Compound & System & Theory & Remark & Result \\
\hline
amorphous HfO$_2$ surface at a coverage of 6.7 F atoms per nm² & C atom (bonded to O and 2 C, and to O of the surface) of intact adsorbed hexafluoroacetylacetone (enol), 0.84 nm⁻² coverage & r²SCAN ΔSCF on r²SCAN+rVV10 geometries & its lab check passed, but had no case like this; one small patch, and a learned potential made the glass; the surface is metastable, as it has a lower form; a bond of the surface opens & E$_B$(C 1s) (adsorbate-free surface E$_{vac}$ = 0, calibrated to one experimental line) 294.21 eV \\
bare Si0.5Ge0.5(100), with buckled dimers (p(2×2)) & C atom (in CO; bonded to O, and to Si of the surface) of reacted Mo(CO)6 (split into C5MoO5 (on Ge and Si) and CO (on Si)), coverage 0.82 per nm² & PBEsol ΔSCF on r²SCAN+rVV10 geometries & its lab check passed, but had no case like this; one random arrangement of the alloy; other products may be lower; less sure, as electrons probably drifted into a level that the hole pulls down & E$_B$(C 1s) (adsorbate-free surface E$_{vac}$ = 0, calibrated to one experimental line) 291.41 eV \\
TiSi$_2$(001) (Strukturbericht C54, clean surface) & C atom (bonded to N and 3 C; one of 2 alike) of intact adsorbed SiH2(NHtBu)2, 0.64 nm⁻² coverage & RPBE ΔSCF on r²SCAN+rVV10 geometries & its lab check passed, but had no case like this; the thin slab distorts; the surface is metastable, as it has a lower form; at best metastable, as a reacted form is lower; the hole is probably overscreened in this small cell & BE(C 1s) relative to the Fermi edge with single-line experimental calibration 286.85 eV \\
Si(100)-2×1 surface saturated with H–Si–Si–OH dimers, all oriented the same way within a row & C atom (in a molecule with no bond to the surface; bonded to 3 H and Si; one of 3 alike) of intact adsorbed SiMe3(OEt), 0.85 nm⁻² coverage & r²SCAN ΔSCF on r²SCAN+rVV10 geometries & its lab check passed, but had no case like this; the surface is metastable, as it has a lower form & E$_B$(C 1s) (adsorbate-free surface E$_{vac}$ = 0, calibrated to one experimental line) 289.51 eV \\